Computed values

Compound; System; Functional; Remark; Adsorption energy penalty vs. the clean surface (positive = weaker binding) [eV]
Mo(C₆H₆) adsorbed on O-precovered Mo(110) with 8.0 O atoms per nm²; slab cell with a surface area of 1.12 nm²; rev-vdW-DF2; "this method missed its lab check on clean surfaces; it binds differently on the clean surface"; 0.84
CH₃OH/Ru(0001) with 1.9 EtCp nm⁻² preadsorbed; slab cell with a surface area of 1.59 nm²; rev-vdW-DF2; "this method missed its lab check on clean surfaces; the clean surface's cell may differ in width; it binds differently on the clean surface"; 0.21
NH₂NH adsorbed on the Rh(111) surface with 1.3 preadsorbed acetylacetonate ligands per nm²; 1.57 nm² cell, acac: acetylacetonate; RPBE//rev-vdW-DF2; "the same calculation in rev-vdW-DF2 missed its lab check on clean surfaces; the clean surface's cell may differ in width"; -0.04